DFT results

1. Sc2AuO2 (space group I4/mmm): MACE-MPA-0 (machine-learned potential) (remark: doubtful: it relaxed to a cell whose proportions differ from the given one's by over 8%) formation enthalpy -2.56 eV/atom
2. PdGeTe (space group Pmn21): PET-MAD-S 1.6 (machine-learned potential) formation enthalpy -0.32 eV/atom
3. W3TaSe4Te4 (space group Pmm2): DFT-LDA (remark: doubtful: it includes the strain energy of another functional's geometry) formation enthalpy -0.40 eV/atom
4. CrIr5 (space group Cmmm): DFT-LDA (remark: doubtful: it includes the strain energy of another functional's geometry) formation enthalpy -0.11 eV/atom
5. Ba2SrZn (space group P4/mmm): r2SCAN+D3(BJ) (remark: doubtful: it includes the strain energy of another functional's geometry) formation enthalpy -0.08 eV/atom
6. BaCd2AgGe (space group I4mm): MS2 (remark: doubtful: it includes the strain energy of another functional's geometry) formation enthalpy -0.33 eV/atom
7. Pd6CuNiZn4 (space group I4/mmm): r2SCAN+rVV10 (remark: doubtful: a missing or small moment may come from starting with too little spin, or none) formation enthalpy -0.42 eV/atom
8. Cs4AuHCl2 (space group P2/m): HSE06 hybrid DFT formation enthalpy -1.13 eV/atom
9. Cs2BiF6 (space group P-3m1): SevenNet-0 (machine-learned potential) formation enthalpy -2.49 eV/atom
10. CaGa2Se2Te2 (space group Cccm): DFT (PBEsol) formation enthalpy -0.82 eV/atom
11. Ti3Ir2NiAl3 (space group P-62m): DFT-LDA (remark: doubtful: it includes the strain energy of another functional's geometry) formation enthalpy -0.79 eV/atom
12. Sr4As2O (space group I4mm): DFT (PBEsol) formation enthalpy -1.65 eV/atom